Calculated properties

[AMSET without the carriers' screening of phonons (r2SCAN's bands fitted to HSE06's, with spin-orbit coupling)] SnCdNa2S4 (I-4): AMSET-calculated electron mobility μ_e at 900 K = 12 cm²/Vs, AMSET-calculated power factor (PF) at 900 K, maximised over electron concentration = 2.4 μW/(cm K²), Seebeck coefficient calculated with AMSET at 900 K and an electron concentration of 10¹⁹ cm⁻³ = -297 uV/K, maximum n-type thermoelectric figure of merit at 900 K for an assumed κ_L = 0.19, electron drift mobility along the second-best axis at T = 900 K from AMSET = 12 cm²/Vs, intrinsic electron–polar-phonon scattering rate at 900 K = 357.5 per ps
[linear response in r2SCAN] Cu4Sc3Si4 (Immm): electron-phonon coupling parameter λ_el-ph = 0.14
[r2SCAN+rVV10] OsGd2 (Pnma) (remark: the magnetic order is undecided): magnetization M = 4.9 μB/atom
[r2SCAN meta-GGA] NiAs-type MgPo (P6_3/mmc): density ρ = 6.69 g/cm3; vs observed: density = 6.7 g/cm³ (NiAs type, calculated from lattice parameters)
[HSE06, with r2SCAN's spin-orbit correction] rock-salt BaO (Fm-3m): theoretical energy gap of the photodiode's absorbing layer = 3.29 eV
[HSE06 hybrid DFT] Sr2H2Te (I4/mmm): theoretical bandgap energy = 2.4 eV
[AMSET without the carriers' screening of phonons (r2SCAN's bands fitted to HSE06's, with spin-orbit coupling)] Sn2Sr3O7 (Cmc2_1): hole mobility at 900 K (AMSET) = 0.0 cm²/Vs, maximum p-type power factor at 900 K from AMSET = 0.9 μW/(cm K²), thermoelectric power from AMSET for 10¹⁹ holes/cm³ at 900 K = 643 uV/K, dimensionless figure of merit at 900 K, optimized over hole concentration, for an assumed phonon thermal conductivity = 0.08, AMSET hole mobility along the second-best axis at 900 K = 0.0 cm²/Vs, Fröhlich scattering rate for holes in the pristine material at 900 K = 1438.5 per ps
[strained cells' levels (r2SCAN, without spin-orbit coupling)] Pt2TlSe3 (P-3m1): electron deformation potential = 1.3 eV